IrCo7 (No. 166)
functional: SevenNet-0 (machine-learned potential)
C44: 57.32 GPa
Poisson's ratio (Hill): 0.358
polycrystalline longitudinal sound velocity: 5.496 km/s
speed of sound (shear waves, polycrystal): 2.583 km/s
ΘD (elastic): 382.3 K

Ag4Al3(010) slab (No. 8), 4.4-Å-thick slab
functional: HSE06
calculated band gap: 0.00 eV

RuIn2 (No. 123), neutral indium interstitial, 24-atom supercell
functional: r2SCAN
maximum displacement of a host atom from its unrelaxed position: 0.222 angstrom

Fe3PtN (No. 166)
functional: PBEsol
density of states within about 0.4 eV of the Fermi energy: 0.915 states/eV per atom
near-EF spin polarization: -47.60 %
largest local spin magnetic moment μ_spin: 2.360 Bohr magnetons

CuRhSiS4 (Imma), Pb substituting for Rh, 1 in 4
functional: BLYP
remark: doubtful: it includes the strain energy of another functional's geometry
substitution energy E_sub: 2.50 eV

ordered In0.25Ga0.75Se, neutral gallium vacancy (site 1 of 3) in a sheet, 32-atom cell, μi = μi(pure element)
functional: SevenNet-0+D3(BJ) (machine-learned potential)
energy of formation: 1.13 eV

Co3Pd (I4/mmm), (100) surface, 7.2 Å film
functional: r2SCAN+rVV10
E_surf: 2.48 J/m^2

CaZn2AlSi(100) slab (No. 119), 6.0-Å-thick slab
functional: rev-vdW-DF2
calculated band gap: 0.00 eV

SrFeO6I (P312)
functional: r2SCAN+rVV10
remark: not the ground state
magnetic moment per atom: 0.56 μB per atom

akimotoite (magnesium metasilicate), substitutional tungsten on the silicon site, 1 out of 8
functional: r2SCAN
net μ_spin per cell: 2 Bohr magnetons

Ti6Al2N (No. 225)
functional: HSE06
remark: doubtful: the cell's symmetry or starting geometry may have kept it from a lower structure
density of states within about 0.4 eV of the Fermi energy: 0.832 states/eV per atom

La2Ir2Ni (Immm)
functional: MACE-MPA-0 (machine-learned potential)
formation energy from the elements: -0.60 eV atom⁻¹

Mn5FeNi4 (No. 83), neutral manganese-on-nickel antisite defect, 30-atom cell, μi = μi(pure element)
functional: r2SCAN+rVV10
remark: doubtful: it includes the strain energy of another functional's geometry
energy of formation: 1.04 eV

K2NiF4-type Sr2CrO4(001) slab, 6.3-Å-thick slab
functional: PBEsol
magnetic moment per atom: 0.28 μB per atom

Ag3Cu, (0001) film, about 9 Å thick
functional: HSE06
calculated band gap: 0.00 eV

ordered Sn0.4Ge0.6 (No. 80), neutral germanium vacancy (next to 2 Ge and 2 Sn), 30-atom host supercell, Sn-rich regime
functional: TPSS
remark: doubtful: it includes the strain energy of another functional's geometry
energy of formation: 1.16 eV